Q: What does HSE12 give for rhombohedral Sr2PdPt (R3m, No. 160)?
A: The volume is 34.2 Å³/atom.